Simulation summary

At the rev-vdW-DF2 level, AgSnGaF<sub>6</sub> [P3] shows a volume of 13.8 Å³ per atom.
At the SevenNet-l3i5 (machine-learned potential) level, Au<sub>6</sub>Al [R-3] (at a pressure of 5 GPa) shows a volume of 17.2 Å³ per atom.
According to PET-OMat-S (machine-learned potential), Ti5Mg2 [C2/m] has a volume of 18.2 Å³ per atom.
According to MACE-MPA-0 (machine-learned potential), Sr<sub>2</sub>AuAsO<sub>6</sub> [C2/m] has a volume of 13.8 Å³ per atom.